{"compound": "uncovered TiN(100) compared with amorphous SiO₂ having an OH density of 4.1 nm⁻²", "system": "initial uptake of MoCl5 after the inhibitor aniline (100 Pa; a layer with a one-molecule gap in each cell wherever it stays), precursor at 10 Pa", "method": "transition-state theory on optB88-vdW//r2SCAN+rVV10 (no better than guessing on published processes)", "remark": "r2SCAN+rVV10 missed its lab check on sticking probabilities; first steps on ideal surfaces, not a film's selectivity; one patch of a glass that a learned potential made; the slab has a lower form; this approach missed its lab check on selectivity; uptake on SiO2 may be too low; uptake on TiN(100) is rough", "base-10 logarithm of the TiN(100)-to-SiO₂ uptake rate ratio at 250 °C": 0.0, "base-10 logarithm of the TiN(100)-to-SiO₂ uptake rate ratio at 400 °C": 0.4, "base-10 logarithm of the TiN(100)-to-SiO₂ uptake rate ratio at 550 °C": 1.0}